First-principles data

TaPt4 (I4/m), (101) surface, 13.3 Å film
functional: OFR2
electron work function: 5.0 eV

Mg-Y-Bi compound Mg3Y4Bi (R-3m), (11-20) face, 13.3-Å-thick slab
functional: HSE12s
electron work function: 3.6 eV

Mg-Hf-In compound MgHf2In3 (Cmmm), (100) face, 8.3-Å-thick slab
functional: PBEsol
electron work function: 4.1 eV

Sc-Zr-Ni compound ScZr2Ni2 (P4/mbm), (100) face, 14.5-Å-thick slab
functional: MS0
electron work function: 3.8 eV

Zr-Ni-Ga compound ZrNiGa (P-62m), (10-10) face, 17.7-Å-thick slab
functional: r²SCAN+SOC
electron work function: 3.8 eV

Ru-Co-Al compound RuCo5Al6 (Cmmm), (010) face, 12.1-Å-thick slab
functional: r²SCAN
electron work function: 4.9 eV

Y-Au-Sn compound Y6Au5Sn (Cmmm), (010) face, 7.6-Å-thick slab
functional: HSE06
electron work function: 3.3 eV

Ru-Co-Ni compound Ru2CoNi (P-6m2), (11-20) face, 3.9-Å-thick slab
functional: r²SCAN
remark: doubtful
electron work function: 4.3 eV